Calculated properties

scalar-relativistic MP2 predicts that an isolated system of one neutral molybdenum atom and one neutral mercury atom (lowest electronic state found, classical scattering by the repulsive part of the potential, by centre-of-mass energy) (remark: not checked against measurements) has a momentum-transfer cross section (at 100 eV) of 5.48 Å² and a momentum-transfer cross section (at 300 eV) of 3.51 Å².

r2SCAN+rVV10 gives the etch step (*O)2(*S)SiF + HF(g) → (*O)(*S)SiF2 + *OH (HF breaking the Si-O back bond; S in place of one of the site's O neighbours) on α-cristobalite SiO2(101) with 4.9 single silanols per nm² (1.63 nm² cell) a Bader charge of the reacting O atom at the transition state of -1.59 e, a Bader charge of the reacting Si atom at the transition state of 3.25 e, a Bader charge of the reacting F atom at the transition state of -0.80 e and a Bader charge of the reacting H atom at the transition state of 0.68 e.

LDA gives tetragonal (P42/nmc) HfO2 with Be on 6.25% of the cation sites and compensating vacancies on 3.12% of the O sites (stress-free, one quasi-random Hf30Be2O62 cell) (remark: not checked against measurements; the tetragonal cell is distorted, and is tetragonal only on average) a shortest edge of the pseudocubic cell of 5.002 Å, a middle edge of the pseudocubic cell of 5.022 Å and a longest edge of the pseudocubic cell of 5.082 Å.

r2SCAN+rVV10//rev-vdW-DF2 predicts that the reaction SiCl2(CH3)2* → SiCl(CH3)2* + Cl* on Cu(111) (remark: the same calculation in rev-vdW-DF2 missed its lab check) has an activation barrier from the adsorbed reactant of 0.85 eV and an energy of the transition state relative to the gas-phase reactant of 0.30 eV.

binary-encounter-Bethe (BEB) theory on Hartree-Fock orbitals with an ωB97M-V threshold predicts that gaseous RuBr (name: ruthenium monobromide) (remark: not checked against measurements; its ionization threshold is unsure; Hartree-Fock's electronic state may differ from DFT's) has an electron-impact ionization rate coefficient (Maxwellian electrons, kT = 2 eV) of 7.3e-16 m³/s, an electron-impact ionization rate coefficient (Maxwellian electrons, kT = 3 eV) of 4.6e-15 m³/s, an electron-impact ionization rate coefficient (Maxwellian electrons, kT = 5 eV) of 2.3e-14 m³/s and an electron-impact ionization rate coefficient (Maxwellian electrons, kT = 10 eV) of 9.5e-14 m³/s.

r2SCAN-D4//ωB97X-D3(BJ) gives the gas-phase dissociative ionization e⁻ + Ni(OH)(acac) → Ni(acac)⁺ + OH + 2 e⁻ (acac: acetylacetonato) (remark: not checked against measurements) a thermochemical threshold energy at 0 K of 10.80 eV.

HSE06 gives a carbon-on-oxygen substitution neighboring a fluorine-on-oxygen substitution in monoclinic HfO2 in No. 14 (charge +2, spin 1/2, on the O site with 3 Hf at a mean 2.08 Å and the O site with 3 Hf at a mean 2.08 Å, about C1 symmetry, nucleus: O with 1 C at 1.45 Å and 3 Hf at 2.20 to 2.21 Å, 1.45 Å from the atom with the most spin) a principal ¹⁷O hyperfine value (smallest in size) of -0.13 MHz, a principal ¹⁷O hyperfine value (middle in size) of 1.79 MHz, a principal ¹⁷O hyperfine value (largest in size) of -36.3 MHz and a core-polarization part of the isotropic ¹⁷O hyperfine coupling of 8.85 MHz.

PBEsol predicts that Y-doped wurtzite AlN with Y on 8.33% of cation sites ((0001) film at -3% biaxial strain, one quasi-random Al44Y4N48 cell) (remark: not checked against measurements) has a longitudinal sound speed along c at open circuit of 10.32 km/s.

detailed balance with unit sticking on rev-vdW-DF2 predicts that NiCp2 adsorbed on Si-terminated NiSi2(111) (remark: this method missed its lab check on binding energies) has a log10 of the desorption rate constant in s⁻¹ (200 °C) of 6.4, a log10 of the desorption rate constant in s⁻¹ (300 °C) of 8.5 and a log10 of the desorption rate constant in s⁻¹ (400 °C) of 10.0.

PBE0-D3(BJ) gives the gas-phase reaction GeMeF3 → GeMeF2 + F a Ge-F distance to the leaving ligand in the reactant of 1.709 Å, a total Wiberg-Mayer bond order to the leaving ligand of 0.69, a relaxed force constant of the bond that breaks of 477 N/m, a Bader charge on the leaving ligand in the reactant of -0.71 e and an electronic dissociation energy to unrelaxed fragments of 541 kJ/mol.

r2SCAN+rVV10 predicts that Pb on S's site in free-standing monolayer 2H-WS2 has a most stable charge with Fermi level in mid gap of 0.00 e.

ωB97X-D3(BJ) gives the transition state of the gas-phase reaction H2O + Si(OCH3)(OSiH3)3 → CH3OH + Si(OH)(OSiH3)3 (singlet path; second reactant: a molecular model of a methoxy group; surface modeled: silica) a H-O distance (breaking bond) of 1.31 Å, a H-O Mayer bond order (breaking bond) of 0.36, a Si-O distance (breaking bond) of 1.79 Å, a Si-O Mayer bond order (breaking bond) of 0.80, a H-O distance (forming bond) of 1.13 Å and a H-O Mayer bond order (forming bond) of 0.55.

B3LYP-D4/C-PCM with no outer waters predicts that the [PtCl4]²⁻ anion in water (square planar, singlet) has a zero-point energy of 10.9 kJ/mol, a harmonic wavenumber of the symmetric stretch of the bonds to Pt of 303 cm-1 and a coordination number of Pt of 4.

DD-PBE0 gives a peroxide defect formed by hole self-trapping (charge state +2) in a-InGaZnO4 (on atoms within a few Å of an O site at the top of the valence band, originally bonded to Zn at 1.89 Å, Zn at 1.98 Å, Zn at 2.00 Å, Zn at 2.00 Å) (remark: a learned potential made the glass; not checked against measurements, and a related check on crystals missed; a single hole may be bound too weakly; one site in one model) an effective correlation energy U of -0.97 eV.

a collision-limit estimate on ωB97M(2)//PBE0-D3(BJ) predicts that the gas-phase reaction Zr(iPr)Cl3 → ZrCl3 + iPr (remark: not checked against measurements) has a log10 of an upper bound on the high-pressure rate constant in s⁻¹ (200 °C) of -10.0, a log10 of an upper bound on the high-pressure rate constant in s⁻¹ (300 °C) of -5.0 and a log10 of an upper bound on the high-pressure rate constant in s⁻¹ (400 °C) of -1.4.

PBE0-D3(BJ)/SMD//B3LYP-D4 predicts that the aqueous-phase reaction of H3PO4, aided by H3O⁺, with the silicon nitride model compound Si(NHSiH3)3-NH2 to break the Si–N bond (3 further explicit waters, etchant at 1 mol/L, its parts already together, associative path) (remark: this method missed its lab check; the change with temperature is unreliable; ωB97M-V's Si-N barriers are far below those from measured etch rates) has a log10 of the Eyring rate per bond in s⁻¹ (80 °C, 1 mol/L of preassociated etchant) of 10.4 and a log10 of the Eyring rate per bond in s⁻¹ (160 °C, 1 mol/L of preassociated etchant) of 11.0.